Computed values

Compound	Case	Functional	Remark	Ground-state partial charge on Ru from Bader analysis [e]	Atoms-in-molecules (AIM) charge on Ru with the core vacancy present and its charge counted [e]
H/Ru(0001) (1 ML, fcc hollow)	surface Ru atom (bonded to 2 H and 9 Ru; level with the adsorbate-free surface's top heavy atom; one of 3 alike) beside reacted CF3 (turned into CHF3 (with H from the slab, with no bond to the surface)), adsorbate coverage of 0.99 per nm²	r2SCAN on r2SCAN+rVV10 geometries	other products may be lower	0.13	-0.17